LiAlTe2 [I-42d]; r2SCAN, static, by perturbation theory; powder's static d: 16.11 pm/V; static d for like polarisations in the best direction: 22.01 pm/V
Li<sub>4</sub>ThGe<sub>2</sub> [R-3m]; r²SCAN; volume: 19 Å³ per atom